{"formula": "amorphous InGaZnO4 of low density (5.53 g/cm³)", "case": "O atom (neighbours In at 2.12 Å (which has 4 O), In at 2.13 Å (5 O), In at 2.16 Å (5 O), Zn at 2.29 Å (4 O); 2.56 Å from the defect) at interstitial H (charge -1; as H on metal; nearest metals Zn at 1.6 Å, In at 2.0 Å, Zn at 3.2 Å, Zn at 3.3 Å and In at 3.7 Å)", "xc": "LAK ΔSCF on r2SCAN geometries", "remark": "not checked against measurements; a learned potential made the glass; usually not the lowest form at this charge; without the cell's charged background, about 0.2 eV higher per unit of positive charge", "ΔBE(O 1s) relative to the O mean in the defect-free film [eV]": -0.85}
{"formula": "hydroxylated monoclinic HfO2 (-111) facet with 2.3 terminal OH and 2.3 μ-OH groups per nm²", "case": "O atom (bonded to C, and to Hf of the surface) of intact adsorbed acetone, adsorbed at a surface density of 0.76 × 10¹⁴ per cm²", "xc": "HSE06 ΔSCF on r2SCAN+rVV10 geometries", "remark": "not checked against measurements; a bond of the surface opens", "core-level O 1s binding-energy shift (relative to O bonded to C in gaseous acetone) [eV]": -1.80}
{"formula": "α-quartz SiO2", "sg": "P3221", "case": "F on O's site next to a vacancy of O, charge +1, atom: O with 2 Si at 1.60 to 1.65 Å, 2.4 Å from the defect", "xc": "PBEsol ΔSCF on r2SCAN geometries", "remark": "such values missed their lab check", "change in oxygen 1s binding energy from its perfect-crystal value [eV]": 1.22}
{"formula": "structural model 3 of SiO2 on (001)-oriented Si", "case": "O atom (bonded to 2 Si at 1.61 to 1.64 Å with an angle of 166°; 1.6 Å from the defect's centre; 0.3 Å into the amorphous SiO2 from the interface) at a Si dangling bond (backed by two Si and one O) (charge 0; spin moment 1 μB; 0.8 Å into the Si from the interface) in a stack", "xc": "HSE06 ΔSCF", "remark": "atoms' shifts narrowly missed their lab check; one small model of the interface; the mean of any spin-split line", "O 1s chemical shift relative to the same atom in the absence of the defect [eV]": -0.04}